Calculated properties

Ta<sub>3</sub>Mo<sub>13</sub> [Amm2], Hf replacing Ta (site 1 of 2), 1 in 6 by PBEsol => substitution energy 0.25 eV
Hf3Ge3N8 [C2], Ga substituting for Ge (site 1 of 2), 1 in 6 by BEEF-vdW (remark: doubtful: it includes the strain energy of another functional's geometry) => substitution energy 0.34 eV
Ta<sub>2</sub>Nb<sub>3</sub>C<sub>2</sub>N<sub>3</sub> [P3m1], Se replacing C (next to 6 Ta), 1 in 8 by PBEsol => substitution energy 1.57 eV
Ba2ZrRuO6 [I4/mmm], F substituting for O, 1 in 18 by PBEsol => substitution energy -0.64 eV
ordered CdS<sub>0.75</sub>Se<sub>0.25</sub> [P-4m2], In replacing Cd (next to 2 S and 2 Se), 1 in 16 by r2SCAN+rVV10+SOC => substitution energy 0.87 eV
Ti<sub>2</sub>C [I4<sub>1</sub>/amd], Pb replacing Ti, 1 in 16 by PBEsol => substitution energy 3.51 eV
Hf<sub>3</sub>Zr<sub>2</sub>Ge<sub>3</sub> [P6<sub>3</sub>/mcm], Ti replacing Zr, 1 in 8 by r2SCAN+SOC (remark: doubtful: it includes the strain energy of another functional's geometry) => substitution energy -0.04 eV
infinite-layer SrCuO2 [P4/mmm], Mg substituting for Sr, 1 in 8 by r2SCAN+D3(BJ) => substitution energy 2.02 eV
awaruite (Ni<sub>3</sub>Fe), Hf replacing Fe, 1 in 8 by LDA (remark: doubtful: it includes the strain energy of another functional's geometry) => substitution energy -1.37 eV
pyrochlore Tl<sub>2</sub>Pt<sub>2</sub>O<sub>7</sub>, Pb replacing Tl, 1 in 8 by TM (remark: doubtful: it includes the strain energy of another functional's geometry) => substitution energy -0.18 eV
ZrIr<sub>5</sub>P [P4/mmm], Nb replacing Zr, 1 in 4 by SG4 (remark: doubtful: it includes the strain energy of another functional's geometry) => substitution energy 0.21 eV
KZnAs [P-6m2], Si replacing As, 1 in 12 by PBEsol (remark: doubtful) => substitution energy 1.69 eV
ordered Y<sub>4</sub>Ge<sub>2.5</sub>Sn<sub>0.5</sub> [I-4], Sb replacing Ge (site 1 of 2), 1 in 10 by r2SCAN+SOC => substitution energy -0.32 eV
BaIrO<sub>3</sub> [C2/c], La replacing Ba (10-fold site), 1 in 6 by MACE-MPA-0 (machine-learned potential) => substitution energy -1.99 eV
La2Rh3CuAl4 [P-4m2], Ag substituting for Rh (4-fold site), 1 in 12 by PBEsol => substitution energy 1.17 eV
ZrPd<sub>2</sub>O<sub>6</sub> [P-31m], Pt replacing Pd, 1 in 6 by SevenNet-0 (machine-learned potential) => substitution energy -0.81 eV
TiPd<sub>2</sub> [I4/mmm], Cd replacing Pd, 1 in 18 by r²SCAN => substitution energy 0.33 eV
CaScZn4 [F-43m], Al substituting for Zn, 1 in 16 by LDA (remark: doubtful: it includes the strain energy of another functional's geometry) => substitution energy -0.23 eV
TiTa2V3C3 [P3m1], Fe substituting for V (site 1 of 3), 1 in 12 by r²SCAN => substitution energy 1.52 eV
KGa<sub>3</sub> [F222], Hg replacing Ga (6-fold site), 1 in 18 by LDA (remark: doubtful: it includes the strain energy of another functional's geometry) => substitution energy 0.05 eV
MgAg2AsS4 [I-4], Cd substituting for Ag (site 2 of 2), 1 in 8 by mBEEF (remark: doubtful: it includes the strain energy of another functional's geometry) => substitution energy -1.25 eV
Ca<sub>3</sub>Zn<sub>2</sub>Ga<sub>9</sub> [C2/m], In replacing Ga (12-fold site), 1 in 18 by r²SCAN => substitution energy -0.07 eV
Si<sub>2</sub>N<sub>2</sub>O [Cmc2<sub>1</sub>], Se replacing O, 1 in 12 by PBEsol => substitution energy 4.69 eV
V<sub>5</sub>Mn<sub>6</sub>Ga [C2/m], Cr replacing vanadium (site 2 of 3), 1 in 10 by r²SCAN (remark: doubtful) => substitution energy 0.32 eV
AgCrTiS<sub>4</sub> [P2/m], Cd replacing Cr, 1 in 4 by PET-OMat-S (machine-learned potential) => substitution energy 2.07 eV
Nb<sub>2</sub>Cr<sub>3</sub>Fe [R-3m], Ta replacing Nb, 1 in 8 by MACE-MPA-0 (machine-learned potential) => substitution energy -0.21 eV
Y6NiIn2 [P-62m], Zr substituting for Y (14-fold site), 1 in 18 by r²SCAN => substitution energy 0.20 eV
Ba4In2O [P21/m], C substituting for O, 1 in 4 by r²SCAN => substitution energy 7.42 eV
InGaAs2 [I-42m], Sn substituting for In (site 1 of 2), 1 in 8 by PET-OMAD-S (machine-learned potential) => substitution energy 0.40 eV
NbIr [P4/mmm], Cd substituting for Ir, 1 in 16 by HSE06 (remark: doubtful: it includes the strain energy of another functional's geometry) => substitution energy 1.55 eV
BaAuZn<sub>2</sub>Si [I4mm], Cd replacing Zn, 1 in 10 by optB88-vdW (remark: doubtful: it includes the strain energy of another functional's geometry) => substitution energy 0.15 eV
Y<sub>3</sub>Co<sub>3</sub>In [Cmcm], Ga replacing In, 1 in 6 by PET-OMat-S (machine-learned potential) => substitution energy -0.42 eV